formula, space group, case, method, remark, result
(101) surface of α-cristobalite SiO₂ with a single-silanol density of 4.9 nm⁻², -, "N atom (in C9H27N3Sn; bonded to 2 C and Sn) of reacted Sn(iPr)(NMe2)3 (turned into C9H27N3Sn (with H2 from the slab, on O)), adsorbed at a surface density of 0.61 × 10¹⁴ per cm²", r²SCAN ΔSCF on r²SCAN+rVV10 geometries, not checked against measurements; other products may be lower, core-level N 1s binding-energy shift (relative to N bonded to 2 C and Sn in gaseous Sn(iPr)(NMe2)3) 0.82 eV; initial-state part of the N 1s shift (relative to N bonded to 2 C and Sn in gaseous Sn(iPr)(NMe2)3) 1.38 eV; final-state (screening) part of the N 1s shift (relative to N bonded to 2 C and Sn in gaseous Sn(iPr)(NMe2)3) -0.56 eV
Cu, Fm-3m, Se on Cu's site at the coherent twin boundary on (111), RPBE on r²SCAN geometries, not checked against measurements, "ΔE_seg (site adjacent to the fault plane, nearest position, negative = segregation favored) -0.064 eV"